Computed values

Li1 Mg1 Rb1 Te2 (space group I-4m2)
functional: PET-MAD-S 1.6 (machine-learned potential)
E_form: -1.26 eV/atom

NpGa6 (space group P4/mmm)
functional: PET-OMat-S (machine-learned potential)
E_form: 0.59 eV/atom

TiCu3 (space group Pmmn)
functional: DFT-r2SCAN
E_form: -0.09 eV/atom

Ga6 P1 Sb5 (space group Pmmm)
functional: SCAN+rVV10
remark: doubtful: it includes the strain energy of another functional's geometry
E_form: 0.23 eV/atom

Ag1 Mg1 Y2 (space group Fm-3m)
functional: AM05
remark: doubtful: it includes the strain energy of another functional's geometry
E_form: -0.15 eV/atom

Hf1 Mg4 O8 Si1 (space group P3m1)
functional: rSCAN
remark: doubtful: it includes the strain energy of another functional's geometry
E_form: -3.00 eV/atom

Ge2 Pb1 Se2 Te2 (space group C2/m)
functional: r²SCAN+rVV10
remark: doubtful: it includes the strain energy of another functional's geometry
E_form: -0.05 eV/atom

Ge1 Hf1 Pt1 (space group Pnma)
functional: SCAN
E_form: -1.09 eV/atom

Au1 Cs3 P1 Rb2 Sb1 (space group R3m)
functional: MS0
E_form: -0.45 eV/atom

Mo2Fe3Al (space group P4/mmm)
functional: DFT-r2SCAN
remark: doubtful
E_form: 0.10 eV/atom

Nb4CrFe3 (space group P4/mmm)
functional: r²SCAN-L
remark: doubtful: it includes the strain energy of another functional's geometry
E_form: -0.02 eV/atom

Sb4Te3 (space group R-3m)
functional: SevenNet-l3i5 (machine-learned potential)
E_form: -0.10 eV/atom